interstitial H near the interface of SiO2 on the polar faces of 4H-SiC (model 3), 4.7 Å into the 4H-SiC from interface 2, the C face, (000-1), of 4H-SiC against SiO2, bonded to 1 C at charge +1, bonded to 3 Si at charge -1 by r2SCAN (remark: one site in one model; a metastable level in HSE06; the same calculation in HSE06 missed its lab check) → ε(+1/0) − E_VBM, 4H-SiC 1.92 eV, ε(0/-1) − E_VBM, 4H-SiC 0.93 eV